Simulation summary

YNiP (space group P-6m2) by r2SCAN meta-GGA -> EFG tensor eigenvalue V<sub>zz</sub> for P -0.53 ×10²¹ V/m², P-site field-gradient asymmetry parameter 0.00
CsRb2OsO4 (space group I-4m2) by r2SCAN meta-GGA -> EFG tensor eigenvalue V<sub>zz</sub> for Cs 4.90 ×10²¹ V/m², Cs-site field-gradient asymmetry parameter 0.68, magnitude of e²qQ/h at the Cs site 0.406 MHz, highest-frequency Cs NQR line 0.083 MHz, EFG tensor eigenvalue V<sub>zz</sub> for O 10.0 ×10²¹ V/m², O-site field-gradient asymmetry parameter 0.20
Cs<sub>3</sub>K<sub>2</sub>TcO<sub>6</sub> (space group C2/m, #12) by r2SCAN meta-GGA -> EFG tensor eigenvalue V<sub>zz</sub> for K 4.02 ×10²¹ V/m², K-site field-gradient asymmetry parameter 0.13, magnitude of e²qQ/h at the K site 5.86 MHz, highest-frequency K NQR line 2.94 MHz, EFG tensor eigenvalue V<sub>zz</sub> for Tc 2.24 ×10²¹ V/m², Tc-site field-gradient asymmetry parameter 0.32
ScFePt<sub>2</sub> (space group P4/mmm, #123) by r2SCAN meta-GGA -> EFG tensor eigenvalue V<sub>zz</sub> for Sc -1.00 ×10²¹ V/m², Sc-site field-gradient asymmetry parameter 0.00, magnitude of e²qQ/h at the Sc site 5.34 MHz, highest-frequency Sc NQR line 1.14 MHz, EFG tensor eigenvalue V<sub>zz</sub> for Fe 12.1 ×10²¹ V/m², Fe-site field-gradient asymmetry parameter 0.00